Q: What does r²SCAN give for monoclinic Ta2TeSe2 [P21/m]?
A: The energy of formation is -0.71 eV per atom.

Q: What does r²SCAN give for monoclinic ErPN2 [P21/m]?
A: The energy of formation is -1.38 eV per atom.

Q: What does r²SCAN+rVV10 give for rhombohedral DyCe3Rb4S8 [R-3m]?
A: The energy of formation is -2.14 eV per atom.

Q: What does r²SCAN give for orthorhombic Sn2Sr5 [Ibam]?
A: The energy of formation is -0.56 eV per atom.

Q: What does r²SCAN give for monoclinic MoZnSr2O6 [C2/m]?
A: The energy of formation is -2.59 eV per atom.

Q: What does r²SCAN+rVV10 give for monoclinic IrK3Br6 [P21/c]?
A: The energy of formation is -1.31 eV per atom.

Q: What does r²SCAN give for orthorhombic NiCoP2 [Pmc21]?
A: The energy of formation is -0.43 eV per atom.

Task: estimate the r²SCAN result for orthorhombic GaInSc4O [Cmcm].
Answer: energy of formation -1.29 eV per atom

Q: What does r²SCAN+rVV10 give for triclinic RbPoS3 [P-1]?
A: The energy of formation is -0.55 eV per atom.

Task: estimate the r²SCAN+rVV10 result for Sr2NiZn [R3m].
Answer: energy of formation -0.13 eV per atom

Task: estimate the r²SCAN result for orthorhombic Au2S [Cmcm].
Answer: energy of formation -0.03 eV per atom

Task: estimate the r²SCAN result for rhombohedral CaSiB2O6 [R-3].
Answer: energy of formation -2.90 eV per atom

Q: What does r²SCAN+rVV10 give for monoclinic NbK2Cl4F2 [C2/m]?
A: The energy of formation is -2.44 eV per atom.

Task: estimate the r²SCAN result for trigonal V2ZrPbO8 [P-3m1].
Answer: energy of formation -2.65 eV per atom

Task: estimate the r²SCAN result for monoclinic Ir2Sr3O7 [P2/c].
Answer: energy of formation -2.02 eV per atom

Q: What does r²SCAN give for tetragonal TiSc2As3 [I4/mmm]?
A: The energy of formation is -1.36 eV per atom.

Q: What does r²SCAN+rVV10 give for monoclinic In2Sr2BaAs4 [C2/m]?
A: The energy of formation is -0.98 eV per atom.

Q: What does r²SCAN give for rhombohedral Mg3Ca4 [R-3]?
A: The energy of formation is -0.05 eV per atom.

Task: estimate the r²SCAN result for cubic Ti3AgBa4O12 [Im-3m].
Answer: energy of formation -2.83 eV per atom

Q: What does r²SCAN+rVV10 give for rhombohedral Rb2CaSe2O6 [R-3m]?
A: The energy of formation is -1.79 eV per atom.

Task: estimate the r²SCAN result for orthorhombic Bi2SnPt3 [Cmcm].
Answer: energy of formation -0.37 eV per atom

Q: What does r²SCAN give for Cu6TaVSe8 [P-4m2]?
A: The energy of formation is -0.59 eV per atom.

Q: What does r²SCAN give for monoclinic CeLi2Se3 [C2/m]?
A: The energy of formation is -1.64 eV per atom.

Task: estimate the r²SCAN result for Y2CuAs [Amm2].
Answer: energy of formation -0.94 eV per atom

Task: estimate the r²SCAN+U+rVV10 result for trigonal PuMnKBr6 [P-31c].
Answer: energy of formation -1.70 eV per atom

Task: estimate the r²SCAN+rVV10 result for monoclinic LaTl2KBr6 [P21/c].
Answer: energy of formation -1.67 eV per atom

Q: What does r²SCAN give for monoclinic ZnSr2Si [P21/m]?
A: The energy of formation is -0.39 eV per atom.

Task: estimate the r²SCAN result for orthorhombic Pt2CoHf6 [Amm2].
Answer: energy of formation -0.57 eV per atom

Q: What does r²SCAN give for cubic InPdNiSc [F-43m]?
A: The energy of formation is -0.64 eV per atom.

Q: What does r²SCAN+rVV10 give for triclinic GaI2Cl [P-1]?
A: The energy of formation is -0.81 eV per atom.

Q: What does r²SCAN give for Cu5Au2Zn [I4/mmm]?
A: The energy of formation is -0.05 eV per atom.

Q: What does r²SCAN give for tetragonal In2Ir3Ta [P4/mmm]?
A: The energy of formation is -0.35 eV per atom.